Compound  Space group  Case  Theory  Remark  Result
near-interface V_Si at SiO2/4H-SiC(1-100)  -  1.9 Å into the 4H-SiC from interface 1, at a site bonded to 4 C  TASK  one site in one model; the defect moves or rebonds away from this site; its rebonding leaves an atom further out short of a bond; a broken-symmetry spin state; the same calculation in HSE06 missed its lab check  E(+1/0) − EV in terms of the 4H-SiC valence band edge 1.50 eV
a single H adatom on bare GaN(10-10)  -  -  HSE06//r²SCAN+rVV10  the same calculation in r2SCAN+rVV10 missed its lab check on barriers; the saddle lies beneath the surface  hopping diffusion barrier along the second easiest direction 2.350 eV
ordered Hf0.5Zr0.5O2  Pc, no. 7  defect pair of an O vacancy defect and Hf-site Sc, on the O site with 2 Hf + 2 Zr neighbours at a mean 2.19 Å, net spin 0 μB at charge -1 and 1 μB at charge -2  HSE06  the pair isn't bound at some charges; such barriers missed their lab check, and real ones can be far lower  classical electron capture barrier at charge -1 from the configuration coordinate diagram 0.07 eV
bare monoclinic HfO2(001)  -  surface Hf atom (bonded to 6 O, and to O of the adsorbate; 1.1 Å below the adsorbate-free surface's top heavy atom) beside intact adsorbed H2O, coverage 0.95 per nm²  r²SCAN ΔSCF on r²SCAN+rVV10 geometries  its lab check passed, but had no case like this; the surface is metastable, as it has a lower form; at best metastable, as a reacted form is lower; less sure for a transition metal in a compound  ΔEB(Hf 4f7/2) relative to the substrate line 0.14 eV; Hf 4f7/2 XPS shift due to initial-state effects, measured from the substrate's own peak -0.02 eV; screening component of the substrate-referenced hafnium 4f7/2 binding-energy shift 0.16 eV
gas-phase dissociation SiCpF3⁻ → SiCpF2⁻ + F  -  -  ωB97M-V//ωB97X-D3(BJ)  not checked against measurements; the ion is at best metastable  reaction energy for dissociation at 0 K 4.30 eV
defect complex V_O + 2 F near the heterointerface of an amorphous HfO2 film on amorphous SiO2  -  5.5 Å into the amorphous HfO2 from interface 1  r2SCAN  one site in one model; not checked against measurements  energy released on binding 2 free F atoms at constant charge 0 12.82 eV; total energy gain from adding 2 free F atoms, with the Fermi level at the bottom of the conduction band of amorphous HfO2 12.82 eV
bilayer of WSiGeN4 (N-Ge-N-W-N-Si-N from the bottom) on MoSi2N4 sliding from AbBcBbA BcCaCcB to AbBcBbA CaAbAaC stacking  -  sites lettered from the bottom, anions in capitals, strained to a common lattice  r²SCAN+rVV10  not checked against measurements  interlayer binding energy (in AbBcBbA BcCaCcB stacking) 27.31 meV/Å²; sliding barrier (out of AbBcBbA BcCaCcB stacking) 15.87 meV per unit cell; sliding barrier per area (out of AbBcBbA BcCaCcB stacking) 2.154 meV/Å²; sliding barrier (out of AbBcBbA CaAbAaC stacking) 11.82 meV per unit cell; peak interlayer shear stress (out of AbBcBbA BcCaCcB stacking) 613 MPa
stepped V(110) surface with a single W adatom at a close-packed step  -  -  PBEsol  the adatom is metastable, as it's lower once it enters or rearranges the surface  energy change on moving from the terrace to the foot of the step -1.246 eV
wurtzite aluminium nitride  -  defect pair of Al-site Y and Al-site Li, charge -1, spin 1/2, about Cs symmetry, nucleus: N with 4 Al at 1.89 to 1.91 Å, 2.95 Å from the atom with the most spin, mean of 2 alike  r²SCAN on HSE06 geometries  in a test radical the isotropic part was over 25% off the all-electron value  ¹⁴N isotropic hyperfine coupling constant 3.33 MHz; ¹⁴N anisotropic hyperfine constant b (A∥ = a + 2b) 1.81 MHz
HfO2/SiO2 dielectric stack on the (001) surface of Si0.75Ge0.25 constrained in plane to the Si lattice constant  -  Si atom (bonded to 1 H at 1.49 Å, 1 O at 1.68 Å, 1 Si at 2.34 Å and 1 Ge at 2.42 Å; bonded to the added H; 0.3 Å into the Si0.75Ge0.25 from the Si0.75Ge0.25/SiO2 interface at the channel's upper face) at an O vacancy with added H and OH (charge 0; 0.2 Å into the amorphous SiO2 from the Si0.75Ge0.25/SiO2 interface at the channel's upper face) in a stack  PBEsol ΔSCF on HSE06 geometries  atoms' shifts narrowly missed their lab check; one small model of the interface; the alloy is an ordered stand-in; the frozen core made Si's shifts 12% too large in test molecules  shift in the silicon 2p core-electron binding energy from its mean inside the pristine Si0.75Ge0.25 1.08 eV; initial-state contribution to the Si 2p core-level shift relative to the mean line position inside defect-free Si0.75Ge0.25 0.69 eV; core-hole relaxation part of the Si 2p chemical shift with respect to the mean line inside the defect-free Si0.75Ge0.25 0.39 eV
amorphous In-Zn-O with In:Zn = 5:1  -  O atom (bonded to 2 In and 2 Zn at 1.93 to 2.26 Å), defect-free, quenched sample 7  r2SCAN  such values missed their lab check; a learned potential made the glass  oxygen-17 quadrupolar coupling C_Q -1.64 MHz; EFG asymmetry parameter η 0.33
reaction Mo((CH3)3CN)2(N(CH3)2)2* → Mo((CH3)3CN)2(CH3NCH2)(N(CH3)2)* + H* on Si-terminated tetragonal MoSi2(112) precovered with 4.8 CH3 per nm²  -  1.65 nm² cell  harmonic transition-state theory on RPBE//rev-vdW-DF2  the barrier may be too high, as the path starts above the reactants' lowest state; the surface itself rearranges; the layer rearranges into a higher form than its reference, and a lower one may exist; may be too fast, as any rise to the separated fragments isn't counted; the reactant is unbound in this method, so this means little  log10 of the forward rate constant in s⁻¹ at 200 °C -17.5; log10 of the forward rate constant in s⁻¹ at 300 °C -12.4; log10 of the forward rate constant in s⁻¹ at 400 °C -8.8
amorphous In-Zn oxide (In:Zn = 2:1)  -  O atom (bonded to 4 In; 2.93 Å from the defect) at an O vacancy (charge +2; the missing O was bonded to 1 In and 3 Zn; nearest metals Zn at 1.8 Å, Zn at 2.0 Å, In at 2.7 Å, Zn at 2.7 Å and In at 3.3 Å)  r2SCAN  such values missed their lab check; a learned potential made the glass  oxygen-17 quadrupolar coupling C_Q 1.89 MHz; EFG asymmetry parameter η 0.76
the reaction Si3H8* → SiH3SiHSiH3* + H* on Si-terminated IrSi(011) (axes b < a < c) precovered with 8.9 Cl per nm²  -  1.57 nm² cell  harmonic transition-state theory on rev-vdW-DF2  this method missed its lab check on clean surfaces' barriers  log10 of the forward rate constant in s⁻¹ at 200 °C 3.2; log10 of the forward rate constant in s⁻¹ at 300 °C 4.4; log10 of the forward rate constant in s⁻¹ at 400 °C 5.2
amorphous InGaZnO_x (In/Ga/Zn molar ratio 2/1/3)  -  O atom (bonded to 1 In, 1 Ga and 2 Zn; 2.77 Å from the defect) at interstitial H (charge -1; as H on metal; nearest metals In at 1.9 Å, In at 2.5 Å, In at 2.5 Å, Zn at 2.5 Å and Ga at 2.7 Å)  r2SCAN  not checked against measurements; a learned potential made the glass; usually not the lowest form at this charge; without the cell's charged background, about 0.2 eV higher per unit of positive charge; with the core hole its sign may differ  initial-state O 1s binding energy relative to the average for oxygen in the defect-free film 0.43 eV; O 1s binding energy shift without final-state effects, relative to the same atom in the absence of the defect -0.15 eV
clean β-Si3N4(0001) slab  -  I atom (bonded to Si, and to Si of the surface; one of 2 alike) of intact adsorbed SiH2I2, coverage 0.67 per nm²  HSE06 ΔSCF on r²SCAN+rVV10 geometries  not checked against measurements; the surface is metastable, as it has a lower form; at best metastable, as a reacted form is lower  I 3d5/2 XPS chemical shift referenced to the I atom bonded to Si in the free SiH2I2 molecule 0.41 eV
amorphous InGaZnO_x (In/Ga/Zn molar ratio 1/2/1)  -  Ga atom (with a share of the trapped electrons; neighbours O at 1.83, 1.83 and 1.96 Å; nearest metal In at 2.63 Å; 1.67 Å from the defect) at an O vacancy with one H 3.9 Å away (charge -1; as H on metal; the missing O was bonded to 1 In and 2 Ga; the metals nearest to the vacant site are In at 1.4 Å, Ga at 1.7 Å, Zn at 2.2 Å, Ga at 2.8 Å and Zn at 3.6 Å)  HSE06 on r²SCAN geometries  such values missed their lab check; a learned potential made the glass; metals trap two of the electrons, and in HSE06 such forms are almost never as stable as charge +1  gallium-71 quadrupolar coupling C_Q 21.2 MHz; EFG asymmetry parameter η 0.54
silicon- and carbon-doped cubic rocksalt Al0.75Sc0.25N (2.08% of cation sites and 2.08% of anion sites, respectively)  -  stress-free, one quasi-random Al35Sc12SiCN47 cell  LDA  the same calculation in r2SCAN+rVV10 missed its lab check  relative energy with respect to the wurtzite phase 76.4 meV per formula unit
amorphous Ga-Zn-O with Ga:Zn = 1:1  -  O atom (neighbours Ga at 1.85 Å (which has 4 O), Ga at 1.94 Å (4 O), Ga at 2.00 Å (5 O), Zn at 2.13 Å (4 O); 3.28 Å from the defect) at an O vacancy (charge +2; the missing O was bonded to 2 Ga and 1 Zn; nearest metals Ga at 2.7 Å, Ga at 3.2 Å, Ga at 3.3 Å, Zn at 3.4 Å and Ga at 3.5 Å)  r²SCAN with a full core hole  such values missed their lab check; a learned potential made the glass; includes a lasting rearrangement of the glass  O K-edge NEXAFS onset shift referenced to the same atom without the defect -0.08 eV; O K-edge NEXAFS centroid shift referenced to the same atom without the defect 0.52 eV
a bilayer of H-WSTe (S-W-Te from the bottom) on H-WSTe (Te-W-S from the bottom) in AbA BcB stacking  -  sites lettered from the bottom, anions in capitals  optB86b-vdW  not checked against measurements; sensitive to the choice of valence shells  perpendicular distance between facing atomic planes of neighbouring layers 2.966 Å
amorphous InGaZnO_x (In/Ga/Zn molar ratio 5/1/3)  -  Zn atom (with a share of the trapped electrons; neighbours O at 2.02, 2.02 and 2.04 Å; nearest metal In at 2.75 Å; 1.69 Å from the defect) at an O vacancy (charge 0; the missing O was bonded to 3 In and 1 Zn; nearest metals Zn at 1.7 Å, In at 2.0 Å, In at 2.2 Å, In at 2.8 Å and Zn at 3.0 Å)  r2SCAN  such values missed their lab check; a learned potential made the glass; it may ionize in a larger cell  zinc-67 quadrupolar coupling C_Q 11.3 MHz; EFG asymmetry parameter η 0.57
non-crystalline As2Se3  -  reaction As-Se + H2 → As-H + H-Se of one molecule with one As-Se bond, at one 2.52 Å bond picked for a low product, with the attacked As bonded to 3 Se, and the leaving Se to 2 As at an angle of 87° to the bond, before the molecule comes  r²SCAN+rVV10  a learned potential made the glass  Bader effective charge of the As being attacked 0.54 e; Bader effective charge of the departing Se atom -0.42 e
Si–Si bond rupture in aqueous medium with HF as the etching species (silicon represented by the cluster Si(SiH3)(OH)2–SiH3)  -  4 further explicit waters, etchant at 1 mol/L, an alternative to the lowest path found, associative path  PBE0-D3(BJ)/SMD//B3LYP-D4  this method missed its lab check  overall free-energy barrier ΔG‡ (25 °C, largest climb from the reactants or any earlier minimum) 74.2 kJ mol⁻¹
cleavage of SiH3CH3* into SiH2CH3* and H* on NiSi(111) with Ni/Si termination and 1.9 preadsorbed Cp per nm²  -  1.54 nm² cell  r²SCAN+rVV10//rev-vdW-DF2  not checked against measurements; an adsorbed state may be short-lived  reaction energy E_rxn, non-interacting separate adsorbates -1.40 eV
otherwise H-covered Ge(110)  -  band of the wag of BH2 bonded to two Ge (one mode per cell) at the reacting site after the step B2H6(g) → BH3* + BH3(g) (at two bonded surface atoms (bare Ge and bare Ge)), 1.4 nm² cell  rev-vdW-DF2  not checked against measurements; the product may have lower forms  IIR per cell (E ⊥ surface) 0.0 km/mol
bare, unpassivated amorphous Al2O3  -  surface O atom (bonded to 2 Al, and to W of the adsorbate; 0.1 Å above the adsorbate-free surface's top heavy atom) beside intact adsorbed WF6, coverage 0.90 per nm²  PBEsol ΔSCF on r²SCAN+rVV10 geometries  its lab check passed, but had no case like this; one small patch, and a learned potential made the glass; partly dissociated, with a bond stretched by over 18%; at best metastable, as a reacted form is lower  binding energy Eb of the oxygen 1s level with respect to the vacuum level of the surface without adsorbates (calibrated to one measured line) 538.00 eV; ΔEB(O 1s) relative to the substrate line 1.11 eV
α-quartz silicon(IV) oxide  P3_221, no. 154  defect pair of H in an interstitial position and Si-site Al, net spin 0 μB at charge 0 and 1 μB at charge -1  r2SCAN  one charge is never the lowest (negative U); from an extrapolated curve; such values missed their lab check  energy released on relaxing charge state -1 from the equilibrium geometry of charge state 0 to its own 2.98 eV
Mo(110) with no preadsorbed species  -  band of the C-C stretch of CH3 bonded to C (mixed with the C-C stretch of C bonded to three C and Ru; the lower in wavenumber of 2 such; one mode per cell) at the reacting site after the step Ru(dmbd)(CO)3 → Ru(dmbd)(CO)2* + CO* (dmbd = 2,3-dimethylbutadiene), 1.1 nm² cell  PBEsol  not checked against measurements; the product may have lower forms  IIR per cell (E ⊥ surface) 1.9 km/mol
pristine InAs(110) surface  -  reaction Ti(NMe2)4 → Ti(NMe2)3* + NMe2* (dissociative adsorption), 1.57 nm² cell  r²SCAN+rVV10  -  zero-point energy correction to the adsorption energy before reaction 0.02 eV; ZPE correction to the reaction energy, separated reactants → product 0.00 eV
reaction CH* → C* + H* on Al-terminated γ-TiAl(110) precovered with 15.3 Al per nm²  -  1.37 nm² cell  RPBE//rev-vdW-DF2  not checked against measurements  reaction energy E_rxn, non-interacting separate adsorbates -0.10 eV
ZB Al0.75Sc0.25N:Hf,C (4.17% of cations replaced by Hf, 4.17% of anions by C)  -  stress-free, one quasi-random Al34Sc12Hf2C2N46 cell  r2SCAN  not checked against measurements  unit-cell dimension a 4.529 Å
interstitial O near the interface of SiO2 on Si0.75Ge0.25(001) strained to Si  -  1.8 Å into the Si0.75Ge0.25 from interface 1, bonded to 2 Si at charge 0, bonded to 2 Si at charge -2  HSE06  one site in one model; one charge is only metastable; the defect moves or rebonds away from this site; its depth differs with its charge; this method missed its lab check; includes rebonding  mass-weighted displacement ΔQ between charge states 0 and -2 10.7 amu^½ Å